Simulation summary

According to HSE06, with r2SCAN's spin-orbit correction, ZnIn2SeS3 (space group #10) has a calculated band gap in the photodiode of 2.38 eV.
According to HSE06, with r2SCAN's spin-orbit correction, Bi2S3 (space group Pnma) has a calculated band gap in the photodiode of 1.42 eV.
At the HSE06, without spin-orbit coupling level, Tb2S3 (space group Pnma) (remark: 4f levels left out) shows a calculated band gap in the photodiode of 1.15 eV.
According to HSE06, with r2SCAN's spin-orbit correction, BaLaCuSe3 (space group Pnma) has a calculated band gap in the photodiode of 1.88 eV.
At the HSE06, with r2SCAN's spin-orbit correction level, LaTeI (space group #62) (wavelength: 193, thickness: 2000, diameter: 50, bias: 3, gap: HSE06, bands: hse06) shows a calculated band gap in the photodiode of 2.55 eV.
At the HSE06, without spin-orbit coupling level, the strontium praseodymium copper selenide SrPrCuSe3 (space group #62) (remark: 4f levels left out) shows a calculated band gap in the photodiode of 1.79 eV.
At the HSE06, with r2SCAN's spin-orbit correction level, the silver cadmium aluminum telluride AgCdAlTe3 (space group #8) shows a calculated band gap in the photodiode of 1.21 eV.
At the HSE06, with r2SCAN's spin-orbit correction level, PdTeI2 (space group #2) shows a calculated band gap in the photodiode of 0.50 eV.
At the HSE06, with r2SCAN's spin-orbit correction level, LaTeCl (space group Pnma) shows a calculated band gap in the photodiode of 1.24 eV.
At the HSE06, with r2SCAN's spin-orbit correction level, Hg3ZrS2Cl6 (space group P21/c) shows a calculated band gap in the photodiode of 3.90 eV.
According to HSE06, with r2SCAN's spin-orbit correction, the potassium telluride K5Te3 (space group #87) has a calculated band gap in the photodiode of 0.80 eV.
According to HSE06, with r2SCAN's spin-orbit correction, P2Se3 (space group #14) has a calculated band gap in the photodiode of 2.47 eV.
At the HSE06, with r2SCAN's spin-orbit correction level, the rubidium indium sulfide Rb4In2S5 (space group #2) shows a calculated band gap in the photodiode of 3.15 eV.
According to HSE06, with r2SCAN's spin-orbit correction, ordered Ge0.125Si0.875 (space group #215) has a calculated band gap in the photodiode of 0.93 eV.
At the HSE06, with r2SCAN's spin-orbit correction level, the magnesium mercury zinc sulfide MgHgZn2S4 (space group #121) shows a calculated band gap in the photodiode of 2.67 eV.
At the HSE06, with r2SCAN's spin-orbit correction level, ScSb3Te6 (space group #166) shows a calculated band gap in the photodiode of 0.91 eV.
According to HSE06, with r2SCAN's spin-orbit correction, Ba2CuO2Cl (space group #166) (wavelength: 248, thickness: 2000, diameter: 80, bias: 5, gap: HSE06, bands: semilocal, electron mobility: 11, permittivity: 11) (remark: with an input set by hand) has a calculated band gap in the photodiode of 3.94 eV.
According to HSE06, with r2SCAN's spin-orbit correction, the zirconium tin oxide Zr3SnO8 (space group #215) has a calculated band gap in the photodiode of 5.77 eV.
At the HSE06, with r2SCAN's spin-orbit correction level, CaBiSe2Br (space group #12) shows a calculated band gap in the photodiode of 1.78 eV.
According to HSE06, with r2SCAN's spin-orbit correction, the lithium strontium lanthanum fluoride LiSrLaF6 (space group #143) has a calculated band gap in the photodiode of 9.58 eV.
At the HSE06, with r2SCAN's spin-orbit correction level, cubic CdIn2S4 shows a calculated band gap in the photodiode of 2.29 eV.
At the HSE06, with r2SCAN's spin-orbit correction level, NbS2BrCl (space group #2) shows a calculated band gap in the photodiode of 2.42 eV.
At the G0W0@r2SCAN, with r2SCAN's spin-orbit correction level, AuAsS (space group #29) (wavelength: 980, thickness: 1500, diameter: 20, bias: 2, gap: G0W0, bands: hse06) shows a calculated band gap in the photodiode of 0.88 eV.
At the HSE06, with r2SCAN's spin-orbit correction level, SiSe (space group #36) shows a calculated band gap in the photodiode of 1.00 eV.
According to HSE06, with r2SCAN's spin-orbit correction, Ca3SbN (space group P63/mmc) (wavelength: 980, thickness: 1500, diameter: 30, bias: 3, gap: HSE06, bands: semilocal) has a calculated band gap in the photodiode of 1.61 eV.
At the HSE06, with r2SCAN's spin-orbit correction level, the yttrium aluminum sulfide YAlS3 (space group #62) (wavelength: 193, thickness: 2000, diameter: 50, bias: 3, gap: HSE06, bands: semilocal) shows a calculated band gap in the photodiode of 2.97 eV.
According to HSE06, with r2SCAN's spin-orbit correction and a shift set by hand, ordered Ge0.5Si0.5O2 (space group #152) (wavelength: 193, thickness: 2000, diameter: 80, bias: 5, gap: HSE06, bands: semilocal, hole mobility: 0.7, shift: -0.81) (remark: with an input set by hand) has a calculated band gap in the photodiode of 5.70 eV.
According to HSE06, with r2SCAN's spin-orbit correction and a shift set by hand, the thallium tin sulfide Tl2Sn2S5 (space group #15) (wavelength: 355, thickness: 2000, diameter: 80, bias: 5, gap: HSE06, bands: semilocal, electron mobility: 20, hole mobility: 1.5, permittivity: 10, shift: 1.25) (remark: with an input set by hand) has a calculated band gap in the photodiode of 3.36 eV.
At the HSE06, with r2SCAN's spin-orbit correction level, Ag2Ga2TeSe3 (space group #5) shows a calculated band gap in the photodiode of 1.30 eV.
According to HSE06, with r2SCAN's spin-orbit correction, CdIn2GeN4 (space group #121) has a calculated band gap in the photodiode of 1.16 eV.
According to HSE06, with r2SCAN's spin-orbit correction and a shift set by hand, ilmenite CdSnO3 (space group #148) (wavelength: 405, thickness: 400, diameter: 20, bias: 0.8, gap: HSE06, bands: semilocal, shift: 0.08) (remark: with an input set by hand) has a calculated band gap in the photodiode of 2.87 eV.
According to HSE06, with r2SCAN's spin-orbit correction, β-GeS2 (space group P21/c) (wavelength: 355, thickness: 2000, diameter: 50, bias: 3, gap: HSE06, bands: semilocal, hole mobility: 10.5) (remark: with an input set by hand) has a calculated band gap in the photodiode of 3.47 eV.